First-principles data

At the r2SCAN+DMFT at 600 K with a fixed double counting, paramagnetic level, Nb2PdSe6 (C2/m) shows a calculated paramagnetic-phase band gap from dynamical mean-field theory of 0.0 eV, a correlation-induced mass enhancement calculated with DMFT of 1.07, a DMFT instantaneous local magnetic moment of 1.632 μB and a long-lived local magnetic moment (DMFT) of 0.06 μB.

At the r2SCAN+DMFT at 600 K with a fixed double counting level, BaCrS2 (P4/nmm) shows a magnetic-ion share of the DMFT DOS at the gap edge where that share is smaller (0 if gapless or if a wide band sets the gap) of 0.00 % and a DMFT average long-lived local moment per Cr atom of 3.74 μB.

At the r2SCAN level, Mg₈Pd₂Pt (Immm) shows a volume of 18 A^3/atom.

According to r2SCAN, TiMoN2 (P4/mmm) has a crystal density of 7.23 g/cm³, an E_hull (compound itself excluded from the hull) of 195 meV/atom, a crystal binding energy relative to isolated atoms of 6.02 eV per atom and an electronic density of states at the Fermi level N(EF) of 0.47 per eV per atom.

At the AFQMC on cohesion (with the RPA's size correction) level, magnesium thioaluminate (MgAl₂S₄) (I4̄) shows an E_coh (AFQMC) of 4.422 eV per atom and a ratio of the correlation contribution to the total cohesive energy of 31 %.

At the r2SCAN+rVV10 level, the (011) surface plane of magnesium chloride diammoniate (Mg(NH₃)₂Cl₂) (Imma) shows an E_vac − E_VBM of 6.4 eV.

At the diffusion Monte Carlo on cohesion (with LDA's fixed nodes, against r2SCAN) level, rock-salt BaTe (Fm-3m) shows a ΔE_coh (DMC − DFT) of 0.05 eV per atom.

At the r2SCAN level, Y₂ZrN₃ (P3̄m1) shows a net magnetization of 0.0 μB per atom.

According to r2SCAN+U+rVV10, Sr4V4O11 (Pm) has a largest site-resolved magnetic moment of 1.33 μB, a magnetization of 0.00 T and a min(E_non-FM) − EFM of -5 meV per magnetic atom.

According to r2SCAN, AgZnGaS₃ (Cm) has a modulus of elasticity in shear of 26 GPa and a Young's modulus (Y) of 70 GPa.

According to r2SCAN+U+rVV10, farringtonite-type cobalt phosphate (remark: not an altermagnet) has a current spin polarization P (maximized over direction) of 0.00 %, a maximum altermagnetic splitting ΔE_max of 0.00 eV and an avg. altermagnetic splitting ΔE_avg of 0.000 eV.

According to r2SCAN, gehlenite C2AS has a modulus of elasticity in shear of 59 GPa and a Young's modulus (Y) of 150 GPa.